Cd1 F6 Rb2 in Fm-3m by PBEsol (remark: doubtful: a missing or small moment may come from starting with too little spin, or none) -> density of states within about 0.2 eV of the Fermi level 0.988 states/eV per atom
Ca2 Cu1 In4 Ni1 in Amm2 by PBEsol -> lowest optical phonon at the zone centre (negative if imaginary) 73.72 cm⁻¹
Mo1 Nb2 Ta1 in Pmmm by r²SCAN (remark: without LO-TO splitting) -> top optical phonon 235 cm-1
rock-salt NbC in Fm-3m, +2% biaxial strain in the (110) plane by PBEsol -> density of states within about 0.2 eV of the Fermi level 0.372 states/eV per atom, mean Fermi velocity 7.897 10⁵ m/s, Drude plasma energy (mean over directions) 7.383 eV, resistivity times mean free path, ρλ (mean over directions) 7.282 10⁻¹⁶ Ω m², mean in-plane stress, positive in tension 11.96 GPa